According to GGA-PBEsol, La2SeS3 in Imm2, no. 44 has a mean electron effective mass of 0.44 m_e. At the PET-OMAD-S (machine-learned potential) level, TiAu2Sn in P4/mmm, no. 123 shows a shear modulus (Hill average) of 35.30 GPa, a Young's modulus (Hill average) of 96.91 GPa, an elastic constant C11 of 160.6 GPa, an elastic constant C12 of 99.34 GPa, an elastic constant C13 of 115.3 GPa and an elastic constant C33 of 162.9 GPa.